DFT results

ωB97M-V with measured sublimation enthalpies and rev-vdW-DF2's formation energy of the solid predicts that the reaction MoH2Cp2(g) + 2 SiH4(g) → MoSi2(s) + 5 C2H2(g) + 5 H2(g) (remark: this method missed its lab check) has an enthalpy of reaction at 298 K of 7.42 eV.
CCSD(T) with measured sublimation enthalpies predicts that the reaction Rh(EtCp)(CO)2(g) + 41/2 H2O2(g) → Rh(s) + 9 CO2(g) + 25 H2O(g) has an enthalpy of reaction at 298 K of -68.40 eV.
CCSD(T) with measured sublimation enthalpies predicts that the reaction 2 MoOF4(g) + 2 NH3(g) → Mo(s) + MoO2F2(g) + N2(g) + 6 HF(g) has an enthalpy of reaction at 298 K of 0.82 eV.
ωB97M(2) with measured sublimation enthalpies and rev-vdW-DF2's formation energy of the solid gives the reaction TiCpCl3(g) + 4 Al(CH3)3(g) + 13/2 H2(g) → Al3Ti(s) + AlCl3(g) + CpH(g) + 12 CH4(g) (remark: the same calculation in ωB97M-V missed its lab check) an enthalpy of reaction at 298 K of -7.14 eV.
CCSD(T) with measured sublimation enthalpies and rev-vdW-DF2's formation energy of the solid gives the reaction Ni(PF3)4(g) + SiH3CH3(g) → NiSi(s) + 4 PF3(g) + H2(g) + CH4(g) an enthalpy of reaction at 298 K of 0.38 eV.
ωB97M-V with measured sublimation enthalpies gives the reaction Ir(cod)Cp(g) + 35/2 H2(g) → Ir(s) + 13 CH4(g) (cod: 1,5-cyclooctadiene) (remark: this method missed its lab check) an enthalpy of reaction at 298 K of -12.94 eV.
CCSD(T) with measured sublimation enthalpies and rev-vdW-DF2's formation energy of the solid predicts that the reaction 3 Mo(C6H6)2(g) + 6 SiH2Cl2(g) → Mo3Si(s) + 6 C6H6(g) + SiCl4(g) + 4 SiCl2(g) + 6 H2(g) has an enthalpy of reaction at 298 K of -0.25 eV.
ωB97M-V with measured sublimation enthalpies and rev-vdW-DF2's formation energy of the solid predicts that the reaction 3 Ir(acac)(CO)2(g) + SiHCl3(g) + H2(g) → Ir3Si(s) + 3 CH3C(O)CHCCH2(g) + 3/2 CO2(g) + 9/2 CO(g) + 3 HCl(g) + 3/2 H2O(g) (acac: acetylacetonate) (remark: this method missed its lab check) has an enthalpy of reaction at 298 K of 6.81 eV.